formula & symmetry & system & method & remark & result \\
\hline
SiO2 on Si3N4 & - & N atom (bonded to 3 Si at 1.73 to 1.85 Å; 2.6 Å from the defect's centre; 1.1 Å into the amorphous Si3N4 from the interface) at an O vacancy (charge 0; 0.4 Å into the amorphous SiO2 from the interface) in a stack & PBEsol ΔSCF on HSE06 geometries & atoms' shifts narrowly missed their lab check; one small model of the interface & core-level N 1s binding-energy shift (relative to the mean line inside the amorphous Si3N4 without the defect) 0.55 eV; initial-state part of the N 1s shift (relative to the mean line inside the amorphous Si3N4 without the defect) 0.60 eV; final-state (screening) part of the N 1s shift (relative to the mean line inside the amorphous Si3N4 without the defect) -0.05 eV \\
aqueous oxidation of the Si-Sb bond of SiH2(OH)-SbH2 (a cluster model of antimony-doped silicon) by ClO⁻ & - & +3 explicit H2O, 1 M etchant, 1-step oxidation & r²SCAN-D4/SMD//B3LYP-D4 & this method missed its lab check; only the oxidant's O transfer was searched, and its Cl transfer may be much faster & Gibbs energy barrier at 25 °C (largest rise from the reactants or any minimum reached first) 32.0 kJ/mol; log10 of the Eyring rate per bond in s⁻¹ (25 °C, 1 mol/L of etchant) 7.2 \\
gas-phase protolysis ScCp2Cl + HI → ScCp2I + HCl & - & - & ωB97X-D3(BJ) & - & Sc-I distance (new bond in the first product) 2.72 Å; Sc-I Mayer bond order (new bond in the first product) 0.99; Hirshfeld charge on the Sc in the first product 0.40 e; H-Cl distance (new bond in the second product) 1.28 Å; H-Cl Mayer bond order (new bond in the second product) 0.99 \\
aqueous reaction H2O2 + H8O6Si4 (SMILES O[Si]1(O)O[SiH2]O[SiH2]O[SiH2]O1) → Si(OH)2(OOH)(OSiH2OSiH2OSiH2OH) & - & pure water as a continuum only, non-dissociated solutes at 1 mol/L & r²SCAN-D4/SMD//B3LYP-D4 & checked against only a few measurements & Gibbs energy of reaction at 25 °C 45.3 kJ/mol \\
wurtzite gallium nitride & P63mc & complex formed by calcium incorporated on the gallium sublattice and sulfur incorporated on the nitrogen sublattice, charge 0, atom: Ga with 3 N at 1.91 to 1.93 Å and 1 S at 2.23 Å, 2.2 Å from the defect & PBEsol ΔSCF on r²SCAN geometries & such values missed their lab check, which had only other elements & core-level Ga 2p binding-energy shift (relative to the perfect crystal) 0.35 eV \\
HCOO adsorbed on C6H6-precovered Mo(321) with 1.2 C6H6 per nm² & - & 1.67 nm² of surface per periodic cell & r²SCAN+rVV10//rev-vdW-DF2 & the same calculation in rev-vdW-DF2 missed its lab check on clean surfaces; the clean surface's cell may differ in width & change in adsorption energy from the clean surface (positive if weaker) 0.00 eV \\
bare monoclinic WO3(001) & - & reaction H2 → H* + H* (dissociative adsorption), 1.08 nm² cell & r²SCAN+rVV10 & - & zero-point correction to the activation barrier (from the adsorbed state) 0.01 eV; zero-point correction to the transition-state energy (relative to the separated reactants) 0.11 eV; zero-point correction to the adsorption energy before reaction 0.09 eV; zero-point correction to the reaction energy (from the separated reactants to the product) 0.19 eV \\
clean m-HfO2(001) & - & F atom (in F4Mo; bonded to Mo, and to 2 Hf of the surface) of reacted MoF6 (split into F4Mo (on Hf and O) and 2 × F (on Hf)), adsorbate coverage of 0.95 per nm² & r²SCAN+rVV10 & the surface is metastable, as it has a lower form; other products may be lower & bond length F-Mo 2.17 Å; shortest bond length F-Hf (to the surface) 2.24 Å; longest bond length F-Hf (to the surface) 2.39 Å; height above the adsorbate-free surface's top heavy atom -0.5 Å \\
In-Zn-O in the amorphous phase (In:Zn at. ratio 1:2) & - & 13 O atoms (those within 4 Å of the defect) at interstitial H (charge -1; as H on metal; nearest metals Zn at 1.7 Å, Zn at 2.0 Å, In at 2.0 Å, In at 2.8 Å and Zn at 3.3 Å) & r2SCAN & not checked against measurements; a learned potential made the glass; it may ionize in a larger cell; usually not the lowest form at this charge; without the cell's charged background, about 0.2 eV higher per unit of positive charge & mean initial-state O 1s binding-energy shift (relative to the same atoms without the defect) -0.23 eV \\
crystalline Yb2(C5H5)4(NH2)2 & - & molecular crystal, space group I222 & r²SCAN+rVV10//rev-vdW-DF2 & the same calculation in rev-vdW-DF2 missed its lab check on differences between like compounds; melting and decomposition are ignored & log10 of the vapor pressure in Pa (25 °C) -9.9; log10 of the vapor pressure in Pa (200 °C) -0.2; log10 of the vapor pressure in Pa (250 °C) 1.4; log10 of the vapor pressure in Pa (300 °C) 2.6; sublimation temperature at a vapor pressure of 1 Torr 552 K \\
the reaction HCOOH* → COOH* + H* on Ir(111) precovered with 2.5 Me-amd per nm² & - & 1.61 nm² cell, Me-amd: N,N'-dimethylacetamidinate & rev-vdW-DF2 & this method missed its lab check on clean surfaces' barriers & activation barrier from the adsorbed reactant 0.69 eV; reverse activation barrier from the separately adsorbed products 1.20 eV \\
4H-SiC & P63mc & vanadium (V, which isn't a vacancy) on Si's site next to interstitial H, on the hexagonal site of Si, net spin 2 μB at charge 0 and 1 μB at charge -1, in a metastable form at charge 0 & HISS & a lower electronic state was found; one vibration describes it poorly; such values missed their lab check & Huang Rhys factor (charge 0, from the geometry of charge -1) 24; effective phonon energy (charge 0, along the 0/-1 configuration coordinate) 89 meV; Huang Rhys factor (charge -1, from the geometry of charge 0) 15; effective phonon energy (charge -1, along the 0/-1 configuration coordinate) 90 meV \\
amorphous indium gallium zinc oxide with an atomic ratio of In:Ga:Zn = 1:3:2 & - & Ga atom (bonded to 4 O; 3.46 Å from the defect) at an O vacancy holding two H (charge +2; as one H on metal and a hydroxyl; the missing O was bonded to 2 Ga and 2 Zn; nearest metals Zn at 1.5 Å, Ga at 1.9 Å, Zn at 2.2 Å, Ga at 2.3 Å and Ga at 3.3 Å) & r2SCAN & such values missed their lab check; a learned potential made the glass & quadrupole coupling C_Q of ⁷¹Ga 16.1 MHz; field-gradient asymmetry η 0.48 \\
cristobalite-like germanium diselenide & I-42d & interstitial manganese atom & r²SCAN+rVV10 with HSE06 band edges & a lower state may be missing & zero phonon line (hole capture at charge 0) 1.24 eV; relaxation energy (hole capture at charge 0) 0.77 eV; mean phonon energy (hole capture at charge 0) 12 meV; lower bound on the Huang Rhys factor (hole capture at charge 0) 64.0; classical barrier to nonradiative capture (hole capture at charge 0) 0.07 eV \\
θ-Al2O3 & C2/m & vacancy of Al next to interstitial H, charge -1, spin 1/2, on the Al site with 4 O at a mean 1.77 Å, about Cs symmetry, nucleus: Al with 4 O at 1.75 to 1.80 Å, 4.32 Å from the atom with the most spin, mean of 2 alike & DD-PBE0 on HSE06 geometries & the isotropic part lacks core polarization & isotropic ²⁷Al hyperfine coupling a 0.58 MHz; axial ²⁷Al hyperfine coupling b (A∥ = a + 2b) 0.32 MHz \\
In-Ga-O in the amorphous phase (In:Ga at. ratio 1:2) & - & O atom (of a hydroxyl; neighbours Ga at 1.87 Å (which has 4 O), Ga at 2.00 Å (5 O); H at 0.982 Å; 0.98 Å from the defect) at interstitial H (charge -1; as a hydroxyl; nearest metals Ga at 2.3 Å, Ga at 2.4 Å, Ga at 2.6 Å, Ga at 3.0 Å and In at 3.3 Å) & HSE06 ΔSCF on r²SCAN geometries & a learned potential made the glass; metals trap two of the electrons, and in HSE06 such forms are almost never as stable as charge +1; without the cell's charged background, about 0.2 eV higher per unit of positive charge & core-level O 1s binding-energy shift (relative to its element's mean in the defect-free film) 1.32 eV \\
AlN(0001), with three F for every four top Al atoms & - & ligand transfer F* + Hacac → acac* + HF, which hands acac to a top Al atom (originally bonded to 3 N and 3 F), 1.33 nm² cell & transition-state theory on RPBE//r²SCAN+rVV10 & r2SCAN+rVV10 missed its lab check on barriers; a bond has opened before the start, over an unknown barrier; the barrier may be largely the molecule's release from another site; the polar slab has an unscreened field; the products lie above the transition state & log10 of the rate constant of crossing the barrier in s⁻¹ (from the adsorbed state, 150 °C) 6.6; log10 of the rate constant of crossing the barrier in s⁻¹ (from the adsorbed state, 250 °C) 7.8; log10 of the rate constant of crossing the barrier in s⁻¹ (from the adsorbed state, 350 °C) 8.6 \\
Ni3Si & Pm-3m & Pd on Si's site, rich limits set by the pure elements or spontaneous vacancies, ignoring other compounds & PBEsol on r²SCAN geometries & not checked against measurements & solution energy (Ni-rich, Pd from bulk Pd) 1.10 eV; solution energy (Si-rich, Pd from bulk Pd) 3.21 eV \\
surface-hydroxylated bixbyite-structured Y2O3(111) bearing 3.1 bridge-bonded OH per nm² & - & C atom (in C6H6N; bonded to H and 2 C; C-C 1.39 to 1.40 Å) of the adsorbed product of the step OH* + aniline → NHPh* + H2O, adsorbate coverage of 0.52 per nm² & PBEsol ΔSCF on r²SCAN+rVV10 geometries & not checked against measurements; the product may have lower forms & core-level C 1s binding-energy shift (relative to C bonded to H and 2 C in gaseous aniline, C-C 1.39 to 1.40 Å) -1.53 eV \\
beta-Si3N4 & P63/m & interstitial Rh, charge 0, spin 1/2, about C1 symmetry, nucleus: N with 3 Si at 1.74 to 1.76 Å and 1 Rh at 2.43 Å, 2.43 Å from the atom with the most spin & r²SCAN on HSE06 geometries & in a test radical the isotropic part was over 25% off the all-electron value & isotropic ¹⁴N hyperfine coupling a 3.51 MHz; axial ¹⁴N hyperfine coupling b (A∥ = a + 2b) 1.27 MHz \\
bilayer of GaSe-type Ga2SSe (S-Ga-Ga-Se from the bottom) on GaSe in AbbA CaaC stacking & - & site letters run upward, cations lowercase and anions uppercase, layers constrained to equal in-plane lattice constants & rev-vdW-DF2 & not checked against measurements & valence band maximum relative to the vacuum above -5.586 eV; conduction band minimum relative to the vacuum above -4.198 eV \\
F-covered W(110) (14.2 F nm⁻², added to the bare surface) & - & one impact of a neutral 15 eV Ar atom, incident along the normal, on a line that passes 1.68 Å from F 1.6 Å above the top and 1.37 Å from F 1.3 Å above the top, slab at 0 K, at the moment of the greatest force on the projectile & PBEsol on r²SCAN geometries & not checked against measurements; one trajectory, not a mean & potential energy (relative to the slab at rest and the projectile far away) 8.20 eV \\
gas-phase dissociative ionization e⁻ + Si(NEtMe)(OMe)2 → Si(OMe)2 + NEtMe⁺ (rearranged) + 2 e⁻ & - & - & CCSD(T)//ωB97X-D3(BJ) & not checked against measurements & thermochemical threshold energy at 0 K 7.16 eV \\
the gas-phase insertion SiF4 + SiHCl → SiHClFSiF3 & - & - & ωB97X-D3(BJ) & - & activation entropy at 298 K and 1 bar (from separated reactants, singlet path) -147.1 J/(mol K); zero-point contribution to the activation enthalpy (from separated reactants, singlet path) 4.5 kJ/mol \\
amorphous InGaZnO4 & - & reaction Zn-O + H2 → Zn-H + H-O of one molecule with one Zn-O bond, at one 1.99 Å bond picked for a low product, with the attacked Zn bonded to 4 O, and the leaving O to 1 Ga, 1 Zn and 1 In at angles of 100° and 116° to the bond & PBE0-D3(BJ) on r²SCAN+rVV10 geometries & a learned potential made the glass & computed gap of the cell at Γ (before the molecule comes) 3.42 eV; computed gap of the cell at Γ (with the molecule beside it, before it reacts) 3.42 eV \\
reaction SiI3OC(CH3)(CHC(CH3)(O))* → SiI2OC(CH3)(CHC(CH3)(O))* + I* at the Ni/Si-terminated NiSi(010) surface, with lattice constants b < a < c & - & - & rev-vdW-DF2 & not checked against measurements; a lower, chelated state may have been missed & reaction energy (each species adsorbed separately) -1.52 eV \\
bare Ru(0001) surface & - & ordered monolayer of the phosphonic acid C6H6F9O3P (R-PO(OH)2 → RPO3H* + ½ H2, R = 1H,1H,2H,2H-perfluorohexyl), 2.27 molecules/nm², 1 per cell & r²SCAN+rVV10 on rev-vdW-DF2 geometries & not checked against measurements & reaction energy per molecule (from the uncoated surface and the gas, negative if favourable) -2.33 eV; work function of the uncoated surface 5.16 eV \\
Mo3Si (trimolybdenum silicide) & Pm-3n & phosphorus trapped by the molybdenum vacancy, P coordination: 6 Mo + 3 Si, incl. E_f(V_Mo) vs. elemental Mo, P source: PH3, H2 released & PBEsol on rescaled r²SCAN geometries & not checked against measurements & solution energy (without zero-point energy) 1.03 eV; solution energy (with zero-point energy from r2SCAN) 0.85 eV \\
ZB ZnO containing tin dopants on 4.17% of cation sites and compensating cation vacancies at a site fraction of 4.17% & - & zero stress, one Zn44Sn2O48 special quasirandom structure (SQS) & LDA & not checked against measurements & lattice constant a 4.504 Å \\
Ga substituting for Mo in free-standing monolayer 2H-MoSe2 & - & - & HSE06 & a charge is only barely stable; such values missed their lab check & transition level above valence band (+1/0) 0.02 eV; transition level below conduction band (+1/0) 1.95 eV; transition level relative to the vacuum level (+1/0) -5.70 eV; transition level above valence band (-1/-2) 1.90 eV; transition level below conduction band (-1/-2) 0.08 eV; transition level relative to the vacuum level (-1/-2) -3.83 eV \\
In-Zn-O in the amorphous phase (In:Zn at. ratio 1:5) & - & Zn atom (bonded to 4 O; 3.95 Å from the defect) at an O vacancy holding one H (charge +1; as H on metal; the missing O was bonded to 1 In and 3 Zn; nearest metals In at 2.0 Å, Zn at 2.1 Å, Zn at 2.3 Å, Zn at 3.1 Å and Zn at 3.2 Å) & LAK on r²SCAN geometries & such values missed their lab check; a learned potential made the glass & quadrupole coupling C_Q of ⁶⁷Zn 21.4 MHz \\
WN & Pm-3m & Mg on W's site & RPBE on r²SCAN geometries & not checked against measurements & solution energy (against bulk Mg and bulk W) 1.16 eV \\